DFT results

compound & symmetry & system & functional & IP [eV] & expt. \\
\hline
cubic SnKCsCl6 & #216 & (110) face, 3.7 Å film & DFT (PBE) & 7.06 & - \\
cubic KF & #225 & (110) face, 3.8 Å film & DFT (PBEsol) & 5.86 & KF (Fm-3m): ionisation energy = 10.44 eV (photoelectric threshold) \\
Mg2SnSiN4 & I-4 & (100) surface, 4.7 Å film & HSE06@PBE & 5.20 & - \\
monoclinic ZnMg4O5 & #12 & (100) face, 8.6 Å film & r2SCAN meta-GGA & 4.46 & - \\
BiSbTe3 & C2/m & sheet, 1 layer & vdW-DF2 & 5.24 & - \\
HfSnO4 & P21/m & (010) surface, 3.5 Å film & DFT (PBE) & 7.78 & - \\
trigonal Cd2AsBr & #156 & (11-20) face, 8.9 Å film & DFT (PBEsol) & 5.18 & - \\
SnHfS4 & - & (110) film, about 8 Å thick ({100} on the underlying cubic axes), with Se for the outermost S & HSE06@PBE & 6.61 & - \\